DFT results

formula; space group; system; theory; calculated G0W0 direct quasiparticle gap [eV]
GaSnO4B; #26; gap: G0W0; G0W0@r²SCAN; 4.75